We ran r2SCAN, averaged at 300 K on CsBa2Nb3O10 (space group P4/mmm) and found that its avg. mh* is 1.97 m₀. We ran r2SCAN+rVV10, averaged at 300 K on GeP2 (space group I-42m, #121) and found that its avg. mh* is 0.50 m₀. We ran r2SCAN, averaged at 300 K on RbLiSnO2 (space group C2/m, #12) and found that its avg. mh* is 2.65 m₀. We ran r2SCAN, averaged at 300 K on KLi2Sb (space group Pmmn, #59) and found that its avg. mh* is 0.462 m₀. We ran r2SCAN, averaged at 300 K on tetragonal BaMoO4 and found that its avg. mh* is 4.48 m₀. We ran a calculation of effective masses (r2SCAN on HSE06+D3's structure, without spin-orbit coupling) on PdIBr (space group P21/c) and found that its avg. mh* is 2.04 m₀, its electron DOS mass is 3.31 m₀, its electron effective mass in the lightest direction is 0.58 m₀, its heaviest principal electron mass is 3.22 m₀, its energy separation to the next conduction band at the CBM is 0.11 eV and its hole DOS mass is 4.92 m₀. We ran a calculation of effective masses (r2SCAN on HSE06's structure, without spin-orbit coupling) on In4GeSiS4 (space group P21/m, #11) and found that its avg. mh* is 0.37 m₀, its electron DOS mass is 0.24 m₀, its electron effective mass in the lightest direction is 0.22 m₀, its heaviest principal electron mass is 0.33 m₀, its energy separation to the next conduction band at the CBM is 0.38 eV and its hole DOS mass is 0.71 m₀. When Mg3SbI3 (space group Pm-3m, #221) is calculated with r2SCAN+rVV10, averaged at 300 K, the avg. mh* is 0.58 m₀.